Task: estimate the r2SCAN molecular dynamics result for one impact of a neutral 25 eV Ar atom on m-HfO₂(1̄11) fluorinated to 18.3 F atoms/nm² (incident at 75° from the normal, on a line that passes 0.66 Å from F 1.8 Å above the top and 1.29 Å from F 1.0 Å above the top, slab at 0 K, depths below the host's highest atom, negative above it) (remark: one trajectory, not a mean).
Answer: distance from the projectile to its nearest atom (at 36.7 fs) 2.69 Å, distance from the projectile to its nearest atom (at 42.7 fs) 2.56 Å, distance from the projectile to its nearest atom (at 60.5 fs) 2.44 Å, distance from the projectile to its nearest atom (at 75 fs) 1.72 Å, distance from the projectile to its nearest atom (at 102.9 fs) 3.11 Å and distance from the projectile to its nearest atom (at 125.6 fs) 3.52 Å

Task: estimate the r2SCAN molecular dynamics result for one impact of a neutral 50 eV Ar atom on (0001) face of β-Si₃N₄ with 6.0 × 10¹⁴ NH₂/cm² and 6.0 × 10¹⁴ NH/cm² (incident along the normal, on a line that passes 1.55 Å from H 0.1 Å above the top and 0.40 Å from H 0.8 Å below the top, slab at 0 K, depths below the host's highest atom, negative above it) (remark: one trajectory, not a mean).
Answer: distance from the projectile to its nearest atom (at 23.1 fs) 1.51 Å, distance from the projectile to its nearest atom (at 30.2 fs) 1.93 Å, distance from the projectile to its nearest atom (at 65.7 fs) 1.66 Å, distance from the projectile to its nearest atom (at 105.5 fs) 2.19 Å, distance from the projectile to its nearest atom (at 146.9 fs) 2.66 Å and distance from the projectile to its nearest atom (at 171.7 fs) 3.32 Å

Task: estimate the r2SCAN molecular dynamics result for one impact of a neutral 50 eV Ar atom on Cl/Si(111) with one Cl atop every surface Si atom (incident along the normal, aimed at a point 0.1 Å from the highest Si atom, on a line that passes 0.10 Å from Cl 2.1 Å above the top and 0.10 Å from Si at the top, slab at 0 K, depths below the host's highest atom, negative above it) (remark: one trajectory, not a mean).
Answer: distance from the projectile to its nearest atom (at 0.8 fs) 3.67 Å, distance from the projectile to its nearest atom (at 5 fs) 3.02 Å, distance from the projectile to its nearest atom (at 9.2 fs) 2.38 Å, distance from the projectile to its nearest atom (at 13.5 fs) 1.76 Å, distance from the projectile to its nearest atom (at 18.8 fs) 1.34 Å and distance from the projectile to its nearest atom (at 20.1 fs) 1.37 Å

Task: estimate the r2SCAN molecular dynamics result for one impact of a neutral 25 eV Kr atom on siloxane-bridged bare quartz SiO₂(0001) (α phase) (incident along the normal, aimed at a point 0.1 Å from the highest Si atom, on a line that passes 1.57 Å from O at the top and 1.51 Å from O 0.1 Å below the top, slab at 0 K, depths below the host's highest atom, negative above it) (remark: one trajectory, not a mean).
Answer: distance from the projectile to its nearest atom (at 1.3 fs) 3.61 Å, distance from the projectile to its nearest atom (at 9.8 fs) 3.04 Å, distance from the projectile to its nearest atom (at 18.4 fs) 2.53 Å, distance from the projectile to its nearest atom (at 29.1 fs) 1.91 Å, distance from the projectile to its nearest atom (at 35 fs) 1.74 Å and distance from the projectile to its nearest atom (at 64.9 fs) 2.68 Å